First-principles data

Task: estimate the BLYP result for a Br-for-Te substitution (4-fold site) in Sc₃Te₄ in Pbam, No. 55 (1 in 16).
Answer: mean density of states in a window of roughly ±0.4 eV centred on E_F 0.530 states/eV per atom

Task: estimate the r2SCAN result for a neutral Mg monovacancy (next to 3 Ni and 5 Rh) in Mg₄Rh₃Ni in R3̄m, No. 166 (32-atom cell).
Answer: mean density of states in a window of roughly ±0.4 eV centred on E_F 0.634 states/eV per atom

Q: What does MS-B86bl give for an In-for-Nb substitution in NbCo₂ in Fd3̄m, No. 227 (1 in 8)?
A: The mean density of states in a window of roughly ±0.4 eV centred on E_F is 1.077 states/eV per atom, the spin polarization ratio near the Fermi energy is 0.57 %, the net spin magnetic moment per cell is 20.56 Bohr magnetons and the highest spin moment of any atom is 1.236 Bohr magnetons.

Task: estimate the PBEsol result for a neutral Rb monovacancy (8-fold site) in Rb₃PtO₄ in I4/mmm, No. 139 (32-atom cell).
Answer: mean density of states in a window of roughly ±0.4 eV centred on E_F 0.981 states/eV per atom

Q: What does LDA give for neutral La on the Ca site in Ca₂LaAlN in P4/mmm, No. 123 (30-atom cell)?
A: The mean density of states in a window of roughly ±0.4 eV centred on E_F is 0.718 states/eV per atom.

Q: What does PBEsol give for a neutral native C interstitial in Hf₄ZrCN₄ in I4mm, No. 107 (50-atom cell)?
A: The mean density of states in a window of roughly ±0.4 eV centred on E_F is 0.257 states/eV per atom.

Q: What does r2SCAN give for neutral Zn on the Al site in Mg₃ZnAl₃Ge₂ in P31m, No. 157 (27-atom cell)?
A: The mean density of states in a window of roughly ±0.4 eV centred on E_F is 0.247 states/eV per atom.

Q: What does r2SCAN give for Y₆PSe₃S₂ in C2/m, No. 12?
A: The mean density of states in a window of roughly ±0.4 eV centred on E_F is 0.367 states/eV per atom.

Q: What does r2SCAN give for neutral Ti on the Ni site in TiNiZnIn in F4̄3m, No. 216 (32-atom cell)?
A: The mean density of states in a window of roughly ±0.4 eV centred on E_F is 0.487 states/eV per atom.

Task: estimate the HSE12s result for a neutral native Zn interstitial in Pt₂Zn₃Sn₂ in P6₃/mmc, No. 194 (42-atom cell).
Answer: mean density of states in a window of roughly ±0.4 eV centred on E_F 0.211 states/eV per atom

Task: estimate the HISS result for Hf3Ti2Sb3 in P63/mcm.
Answer: mean density of states in a window of roughly ±0.4 eV centred on E_F 0.567 states/eV per atom

Task: estimate the HSEsol result for Ir₈In in I4/mmm, No. 139.
Answer: mean density of states in a window of roughly ±0.4 eV centred on E_F 0.744 states/eV per atom

Q: What does r2SCAN give for Hf₃Cu in P4/mmm, No. 123?
A: The mean density of states in a window of roughly ±0.4 eV centred on E_F is 0.862 states/eV per atom.

Task: estimate the HSE12s result for Ta3Re3S11Cl in P1 (close pair) (remark: doubtful: the average over energy may be far from the value at the Fermi level itself, and can even change the other way).
Answer: mean density of states in a window of roughly ±0.4 eV centred on E_F 0.117 states/eV per atom

Q: What does PBEsol give for a K-for-Ba substitution in BaMgAu₂Al₂ in P3̄m1, No. 164 (1 in 9)?
A: The mean density of states in a window of roughly ±0.4 eV centred on E_F is 0.440 states/eV per atom.

Task: estimate the r2SCAN+SOC result for a neutral In monovacancy (next to 2 As and 2 P) in In₄NP₂As in Pmm2, No. 25 (32-atom cell).
Answer: mean density of states in a window of roughly ±0.4 eV centred on E_F 0.247 states/eV per atom

Task: estimate the r2SCAN result for a Mo-for-Nb substitution in TiNbSn₄ in I4/mcm, No. 140 (1 in 4).
Answer: mean density of states in a window of roughly ±0.4 eV centred on E_F 0.532 states/eV per atom

Task: estimate the r2SCAN result for a Zr-for-Sc substitution in ScTiNi in Pnma, No. 62 (1 in 8).
Answer: mean density of states in a window of roughly ±0.4 eV centred on E_F 0.729 states/eV per atom

Task: estimate the GFN1-xTB (tight binding) result for a neutral C monovacancy in SnGe₁₄C in P3m1, No. 156 (64-atom cell).
Answer: mean density of states in a window of roughly ±0.4 eV centred on E_F 0.146 states/eV per atom

Q: What does r2SCAN+SOC give for a neutral native Nb interstitial in TaNb₂MoS₈ in Pmm2, No. 25 (24-atom cell)?
A: The mean density of states in a window of roughly ±0.4 eV centred on E_F is 0.213 states/eV per atom.

Task: estimate the rSCAN result for MgPt₅As in P4/mmm, No. 123.
Answer: mean density of states in a window of roughly ±0.4 eV centred on E_F 0.412 states/eV per atom

Task: estimate the r2SCAN result for Se substituting for C in CV2 in P-3m1 (1 in 9).
Answer: mean density of states in a window of roughly ±0.4 eV centred on E_F 0.609 states/eV per atom

Task: estimate the HSE06 result for La4RuCuAu2 in Pmm2.
Answer: mean density of states in a window of roughly ±0.4 eV centred on E_F 0.610 states/eV per atom and alloy formation enthalpy from the Pmm2 parent compounds La₄RuCu₃ and La₄RuAu₃ -4.961 meV/atom

Task: estimate the PBEsol result for a neutral Al monovacancy in Ta₃AlB₈ in P6/mmm, No. 191 (48-atom cell).
Answer: mean density of states in a window of roughly ±0.4 eV centred on E_F 0.228 states/eV per atom